Task: estimate the HSE06 result for Si self-diffusion along the Σ3 (111)[1-10] symmetric tilt grain boundary in diamond-cubic Si (charge 0) (remark: not checked against measurements).
Answer: energy of formation of a Si vacancy 4.24 eV and energy required to form a Si self-interstitial 3.73 eV